Computed values

[r2SCAN] BaRh2P2 (space group I4/mmm), Fe substituting for Rh, 1 in 10: energy of substitution = 0.7 eV
[r2SCAN+SOC] ZnPt4Mg3 (space group C2/m), In substitutional on Zn (InZn), on 1 of 4 sublattice sites: energy of substitution = 0.1 eV
[MACE-MPA-0 (machine-learned potential)] Cd5MgSe2Te4 (space group P3m1), Br substitutional on Te (BrTe) (site 3 of 4), on 1 of 12 sublattice sites: energy of substitution = -0.2 eV
[r2SCAN] Sn5Ge5Si2 (space group Pm), In substitutional on Ge (InGe) (next to 1 Ge and 3 Sn), on 1 of 10 sublattice sites: energy of substitution = 0.5 eV